Simulation summary

According to r2SCAN, the zinc zirconium tin oxide Zn₂ZrSn₃O₁₀ [Cm] has an energy of formation of -2.07 eV per atom.
According to PBEsol, Mg₂HgHf₃Ti₃Ag₃ [Cmm2] has a density of states within about 0.4 eV of the Fermi level of 0.662 states/eV per atom, a shear modulus (Hill average) of 44.00 GPa, a Young's modulus (Hill average) of 114.7 GPa, a highest zone-centre vibration of the computed cell of 260.6 cm⁻¹, an energy of mixing from MgHfTiAg and HgHfTiAg in the P4mm structure of -24.29 meV/atom and a Poisson's ratio (Hill average) of 0.304.
At the HSE06 level, NaBa₂Sr₂Ta₃O₁₂ [Fmmm] shows an energy of formation of -2.96 eV per atom.
According to HSE06, the neutral point defect N_C in Hf₄CN₃ [P4/mmm] (pure-element reservoirs, 32-atom supercell) (remark: doubtful: it includes the strain energy of another functional's geometry) has a defect formation energy of -1.22 eV.